DFT results

- Mg6B14O25(PO4)Cl (F23): DFT (r2SCAN) calculated direct band gap 6.22 eV
- Bi31TcAs16S32 (Pm): r2SCAN+rVV10 E_form -0.28 eV per atom
- Sc2Ti3N3 (P6_3/mmc): DFT (r2SCAN) net magnetization 0.00 μ_B/atom
- Y2O3 (01-12) (R-3c): DFT (r2SCAN) (remark: on (01−12), nearest to O and Y) r2SCAN dissociative adsorption energy of H2 (adjacent fragments) -0.15 eV